amorphous oxide with a metal composition of In:Ga:Zn = 3:1:1, Zn atom (bonded to 4 O; to 5 O without the defect; 2.34 Å from the defect) at an O vacancy holding two H (charge +2; as one H on metal and a hydroxyl; the missing O was bonded to 3 In; nearest metals In at 1.8 Å, In at 2.5 Å, In at 2.7 Å, Zn at 3.3 Å and In at 3.5 Å) by DFT-r2SCAN (remark: not checked against measurements; a learned potential made the glass; without the cell's charged background, about 0.2 eV higher per unit of positive charge; with the core hole its sign may differ) => initial-state Zn 1s binding energy relative to the average for zinc in the defect-free film 0.52 eV, defect-induced initial-state shift in the Zn 1s binding energy of the same atom 0.37 eV
amorphous oxide with a metal composition of In:Ga:Zn = 5:1:6, Zn atom (bonded to 4 O; 3.86 Å from the defect) at an O vacancy (charge +2; the missing O was bonded to 3 In and 1 Zn; nearest metals In at 2.4 Å, In at 2.5 Å, Zn at 2.7 Å, In at 2.9 Å and Zn at 3.1 Å) by DFT-r2SCAN (remark: not checked against measurements; a learned potential made the glass; without the cell's charged background, about 0.2 eV higher per unit of positive charge; with the core hole its sign may differ) => initial-state Zn 1s binding energy relative to the average for zinc in the defect-free film 0.16 eV, defect-induced initial-state shift in the Zn 1s binding energy of the same atom 0.11 eV
amorphous InGaZnO4 (cooled at 3 K/ps), Zn atom (bonded to 5 O; to 4 O without the defect; 2.61 Å from the defect) at interstitial H (charge -1; as a hydroxyl; nearest metals Ga at 2.4 Å, Zn at 2.5 Å, Zn at 2.6 Å, In at 2.7 Å and In at 2.8 Å) by DFT-r2SCAN (remark: not checked against measurements; a learned potential made the glass; metals trap two of the electrons, and in HSE06 such forms are almost never as stable as charge +1; includes a lasting rearrangement of the glass; without the cell's charged background, about 0.2 eV higher per unit of positive charge; with the core hole its sign may differ) => initial-state Zn 1s binding energy relative to the average for zinc in the defect-free film 0.01 eV, defect-induced initial-state shift in the Zn 1s binding energy of the same atom -0.37 eV
amorphous In-Zn oxide (In:Zn = 1:2), Zn atom (bonded to 4 O; 2.57 Å from the defect) at interstitial H (charge +1; as a hydroxyl; nearest metals Zn at 2.5 Å, Zn at 2.6 Å, In at 2.6 Å, In at 2.6 Å and Zn at 2.8 Å) by DFT-r2SCAN (remark: not checked against measurements; a learned potential made the glass; without the cell's charged background, about 0.2 eV higher per unit of positive charge; with the core hole its sign may differ) => initial-state Zn 1s binding energy relative to the average for zinc in the defect-free film 0.12 eV, defect-induced initial-state shift in the Zn 1s binding energy of the same atom 0.17 eV
amorphous oxide with a metal composition of In:Ga:Zn = 4:2:3, Zn atom (bonded to 5 O; to 4 O without the defect; 3.67 Å from the defect) at interstitial H (charge +1; as a hydroxyl; nearest metals Zn at 2.5 Å, Zn at 2.7 Å, Zn at 2.8 Å, In at 2.9 Å and Ga at 3.6 Å) by DFT-r2SCAN (remark: not checked against measurements; a learned potential made the glass; without the cell's charged background, about 0.2 eV higher per unit of positive charge; with the core hole its sign may differ) => initial-state Zn 1s binding energy relative to the average for zinc in the defect-free film -0.08 eV, defect-induced initial-state shift in the Zn 1s binding energy of the same atom 0.03 eV
amorphous oxide with a metal composition of In:Ga:Zn = 1:3:6, Zn atom (bonded to 4 O; 3.94 Å from the defect) at an O vacancy holding one H (charge +1; as H on metal; the missing O was bonded to 1 In, 2 Ga and 1 Zn; nearest metals Ga at 1.8 Å, Zn at 1.9 Å, In at 2.6 Å, Ga at 2.9 Å and Ga at 3.3 Å) by DFT-r2SCAN (remark: not checked against measurements; a learned potential made the glass; includes a lasting rearrangement of the glass; without the cell's charged background, about 0.2 eV higher per unit of positive charge; with the core hole its sign may differ) => initial-state Zn 1s binding energy relative to the average for zinc in the defect-free film 0.20 eV, defect-induced initial-state shift in the Zn 1s binding energy of the same atom -0.03 eV
amorphous Ga-Zn oxide (Ga:Zn = 1:1), Zn atom (with a share of the trapped electrons; neighbours O at 1.98, 1.98 and 2.29 Å; nearest metal Zn at 2.51 Å; 2.93 Å from the defect) at interstitial H (charge -1; as a hydroxyl; nearest metals Ga at 2.3 Å, Zn at 2.5 Å, Zn at 2.8 Å, Zn at 2.9 Å and Zn at 3.0 Å) by DFT-r2SCAN (remark: not checked against measurements; a learned potential made the glass; metals trap two of the electrons, and in HSE06 such forms are almost never as stable as charge +1; includes a lasting rearrangement of the glass; without the cell's charged background, about 0.2 eV higher per unit of positive charge; with the core hole its sign may differ) => initial-state Zn 1s binding energy relative to the average for zinc in the defect-free film 0.75 eV, defect-induced initial-state shift in the Zn 1s binding energy of the same atom 1.35 eV
amorphous GaZnO_x (Ga/Zn = 1/5), Zn atom (bonded to 3 O; to 4 O without the defect; 1.71 Å from the defect) at an O vacancy (charge 0; the missing O was bonded to 1 Ga and 2 Zn; nearest metals Ga at 1.6 Å, Zn at 1.6 Å, Zn at 1.7 Å, Zn at 3.2 Å and Ga at 3.3 Å) by DFT-r2SCAN (remark: not checked against measurements; a learned potential made the glass; with the core hole its sign may differ) => initial-state Zn 1s binding energy relative to the average for zinc in the defect-free film 0.66 eV, defect-induced initial-state shift in the Zn 1s binding energy of the same atom 1.08 eV
amorphous oxide with a metal composition of In:Ga:Zn = 2:1:1, Zn atom (bonded to 4 O; 3.34 Å from the defect) at an O vacancy (charge 0; the missing O was bonded to 1 Ga and 2 Zn; nearest metals Ga at 1.6 Å, Zn at 1.6 Å, Zn at 2.8 Å, Zn at 3.0 Å and Zn at 3.3 Å) by DFT-r2SCAN (remark: not checked against measurements; a learned potential made the glass; with the core hole its sign may differ) => initial-state Zn 1s binding energy relative to the average for zinc in the defect-free film -0.24 eV, defect-induced initial-state shift in the Zn 1s binding energy of the same atom 0.12 eV
amorphous In-Ga-Zn oxide (In:Ga:Zn = 2:1:2), Zn atom (bonded to 4 O; 3.91 Å from the defect) at an O vacancy holding one H (charge -1; as H on metal; the missing O was bonded to 3 In and 1 Ga; nearest metals Ga at 1.6 Å, In at 2.2 Å, In at 2.4 Å, In at 2.5 Å and Ga at 3.4 Å) by DFT-r2SCAN (remark: not checked against measurements; a learned potential made the glass; it may ionize in a larger cell; metals trap two of the electrons, and in HSE06 such forms are almost never as stable as charge +1; includes a lasting rearrangement of the glass; without the cell's charged background, about 0.2 eV higher per unit of positive charge; with the core hole its sign may differ) => initial-state Zn 1s binding energy relative to the average for zinc in the defect-free film -0.33 eV, defect-induced initial-state shift in the Zn 1s binding energy of the same atom -0.35 eV
amorphous oxide with a metal composition of In:Ga:Zn = 4:1:1, Zn atom (bonded to 4 O; 2.34 Å from the defect) at interstitial H (charge -1; as H on metal; nearest metals Zn at 1.7 Å, Ga at 1.7 Å, Zn at 2.3 Å, Zn at 2.7 Å and Ga at 3.1 Å) by DFT-r2SCAN (remark: not checked against measurements; a learned potential made the glass; usually not the lowest form at this charge; without the cell's charged background, about 0.2 eV higher per unit of positive charge; with the core hole its sign may differ) => initial-state Zn 1s binding energy relative to the average for zinc in the defect-free film -0.18 eV, defect-induced initial-state shift in the Zn 1s binding energy of the same atom 0.08 eV
amorphous InZnO_x (In/Zn = 1/3), Zn atom (bonded to 5 O; 2.57 Å from the defect) at interstitial H (charge +1; as a hydroxyl; nearest metals Zn at 2.3 Å, Zn at 2.4 Å, Zn at 2.4 Å, Zn at 2.6 Å and Zn at 2.6 Å) by DFT-r2SCAN (remark: not checked against measurements; a learned potential made the glass; without the cell's charged background, about 0.2 eV higher per unit of positive charge; with the core hole its sign may differ) => initial-state Zn 1s binding energy relative to the average for zinc in the defect-free film 0.33 eV, defect-induced initial-state shift in the Zn 1s binding energy of the same atom 0.06 eV